Calculated properties

BH3 adsorbate on a distorted, bare cubic TaN(100) slab, molecular adsorption, coverage 0.65 nm⁻²; r2SCAN+rVV10 (remark: the thin slab distorts; the surface is metastable, as it has a lower form); d_min(B_ads-Ta_surf): 2.57 angstrom; d_min(H_ads-Ta_surf): 2.01 angstrom; d_min(B_ads-N_surf): 1.50 angstrom; maximum adsorption-induced B–H bond length change: 0.122 angstrom